ωB97X-D3(BJ) predicts that the reactant complex of the gas-phase ligand exchange Ir(EtCp)(cod) + AlCl3 → Ir(cod)Cl + Al(EtCp)Cl2 (singlet; cod: 1,5-cyclooctadiene) has a scissile Ir–C bond distance of 2.17 Å, a Mayer bond order of the reaction's scissile Ir–C bond of 2.06, a scissile Al–Cl bond distance of 2.13 Å, a Mayer bond order of the reaction's scissile Al–Cl bond of 1.11, an Ir–Cl separation for the bond created by the reaction of 4.26 Å and an Ir–Cl Mayer BO (bond made in the reaction) of 0.00.

ωB97X-D3(BJ) gives the reactant complex of the gas-phase ligand exchange Ir(cod)Cp + AlCl3 → Ir(cod)Cl + AlCpCl2 (singlet; cod: 1,5-cyclooctadiene) a scissile Ir–C bond distance of 2.21 Å, a Mayer bond order of the reaction's scissile Ir–C bond of 1.87, a scissile Al–Cl bond distance of 2.10 Å, a Mayer bond order of the reaction's scissile Al–Cl bond of 1.16, an Ir–Cl separation for the bond created by the reaction of 5.15 Å and an Ir–Cl Mayer BO (bond made in the reaction) of 0.00.